Crystal; Space group; System; Method; Remark; Result
NaCrSe₂; P-3m1, no. 164; neutral Va_Se center, 36-atom cell; HSE06+SOC; -; "total magnetization of the cell 29 μB; largest local spin magnetic moment μ_spin 3.571 μB; magnitude of the largest atomic orbital magnetic moment 0.046 μB"
δ-lithium aluminum oxide; -; (110) slab, 6.9 Å film; DFT-PBEsol; -; E_vac − E_VBM 5.53 eV
Ti₄InGeC₂; P-6m2, no. 187; neutral Va_In center, 32-atom cell, from the pure elements; DFT-PBEsol; -; ΔEf 2.49 eV
Eu₂CN₂Cl₂; C2/m, no. 12; (100) slab, 4.7 Å film; PET-OMat-S (machine-learned potential); -; surface energy 0.48 J/m2
UNI; P4/nmm; sheet, 1 layer; HSE06+D3(BJ); doubtful; electron affinity (EA) 3.79 eV
1T-platinum diselenide; -; Ti_Pt center, 1 in 9; r2SCAN+D3(BJ); -; density of states within about 0.4 eV of the Fermi energy 0.173 states/eV per atom
KHS (potassium hydrogen sulfide); Pmc2₁, no. 26; Se_S center (site 2 of 2), 1 in 8; DFT (LDA); doubtful: it includes the strain energy of another functional's geometry; substitution energy E_sub 0.48 eV
Sc4CdZnO8; F-43m; neutral Sc vacancy, 28-atom cell; DFT-r2SCAN; -; "computed largest energy gap near the Fermi level 2.899 eV; computed energy separation between the highest filled and lowest empty states 0.000 eV"
MoCoSi; F-43m, no. 216; Ni_Co center, 1 in 8; DFT-PBEsol; -; largest local spin magnetic moment μ_spin 0.000 μB
La₃Rh₂In₃; P31m, no. 157; neutral La_In center, 24-atom cell; DFT-HSE06; -; density of states within about 0.4 eV of the Fermi energy 0.588 states/eV per atom
Ni2ZrGe2; P4/nmm; Ga substituting for Ge (5-fold site), 1 in 16; DFT (LDA); -; density of states within about 0.4 eV of the Fermi energy 0.549 states/eV per atom
CaV2O5; P21/m; Cd substituting for V, 1 in 8; DFT-HSE06; -; "cell length a 5.047 Å; unit cell dimension b 3.581 Å; unit cell dimension c 11.41 Å; ⟨dNN⟩ at the dopant site 2.003 Å; change in average atomic volume 2.107 %"
beta-W-type Nb₃In; -; Zr_Nb center, 1 in 24; DFT-r2SCAN; -; "cell length a 5.323 Å; ⟨dNN⟩ (dopant site, 14-fold coordination) 3.127 Å; change in average atomic volume 0.914 %"
Hf₆VCN₆; I4/mmm, no. 139; -; PET-OMAD-S (machine-learned potential); -; "Voigt–Reuss–Hill shear modulus 159.2 GPa; modulus of elasticity (Hill average) 394.7 GPa; elastic modulus C11 482.3 GPa; elastic modulus C12 206.9 GPa; elastic modulus C13 98.23 GPa; elastic modulus C33 508.0 GPa"
TaNbV2N4; P-6m2; F substituting for N (next to 3 Ta and 3 V), 1 in 16; vdW-DF-cx; doubtful: it includes the strain energy of another functional's geometry; substitution energy E_sub 1.90 eV
Mo6Cr7; R-3m; Hf substituting for Mo (8-fold site), 1 in 24; r2SCAN+SOC; -; density of states within about 0.4 eV of the Fermi energy 1.017 states/eV per atom